Simulation summary

crystal  symmetry  system  functional  remark  hole effective mass m_h* harmonically averaged over directions [m0]
ScInGa2O6  R3  on the lattice of ScAl2InO6  PBE  doubtful  2.593
SnCdLi₂S₄  Pmn2₁  +3% biaxial (010) strain at constant perpendicular cell length  mBJ  -  1.020